First-principles data

| crystal | symmetry | system | method | remark | surface energy σ [J m⁻²] |
|---|---|---|---|---|---|
| MgSc5Zn4 | P4/mmm | (101) surface, 9.7 Å film | r²SCAN+D3(BJ)-ATM | - | 1.69 |
| PdAuSb2 | P-3m1, No. 164 | (10-10) face, t_film = 7.4 Å | r²SCAN+SOC | - | 0.51 |
| SnHgS2 | P-1, No. 2 | (1 1 0) face, t_film = 9.2 Å | MACE-MPA-0 (machine-learned potential) | - | 0.16 |
| CdZn2S3 | P31m, No. 157 | (10-10) face, t_film = 17.5 Å | HSE06 | - | 0.37 |
| ZrPtGe | Pnma, No. 62 | (0 0 1) face, t_film = 11.5 Å | LDA | doubtful: it includes the strain energy of another functional's geometry | 2.55 |
| Mo2Al | P-3m1, No. 164 | (10-11) face, t_film = 8.8 Å | r2SCAN | - | 2.53 |
| Mn5Fe2 | C2/c, No. 15 | (0 0 1) face, t_film = 15.6 Å | PBEsol | doubtful | 3.66 |
| Pd6NiIn5 | Immm, No. 71 | (0 0 1) face, t_film = 19.4 Å | r2SCAN | - | 0.85 |
| FePt5Zn4 | P4/mmm, No. 123 | (1 1 0) face, t_film = 6.0 Å | HISS | doubtful: it includes the strain energy of another functional's geometry | 1.78 |
| RhBiSe | P213, No. 198 | (0 0 1) face, t_film = 6.3 Å | MACE-MPA-0 (machine-learned potential) | - | 0.57 |
| MgSc2Fe | P4/mmm, No. 123 | (1 1 0) face, t_film = 8.8 Å | r²SCAN+rVV10 | doubtful: the cells may be in different spin or electronic states, so their differences needn't come from the stated change | 1.74 |
| CsRbIn2O2 | Cm, No. 8 | (0 1 0) face, t_film = 7.1 Å | HSE03+SOC | doubtful: it includes the strain energy of another functional's geometry | 0.18 |
| IrTe5 | C2/m | (010) surface, 6.1 Å film | HSE06 | doubtful: it includes the strain energy of another functional's geometry | 0.53 |
| BaIrGa2 | R-3m, No. 166 | (11-20) face, t_film = 8.6 Å | HSE12 | doubtful: it includes the strain energy of another functional's geometry | 1.00 |
| Pt4Cu | I4/m | (101) surface, 9.8 Å film | MS-B86bl | doubtful: it includes the strain energy of another functional's geometry | 2.26 |
| Ti3NbRu4 | P4/mmm | (110) surface, 8.7 Å film | PET-MAD-S 1.6 (machine-learned potential) | - | 2.60 |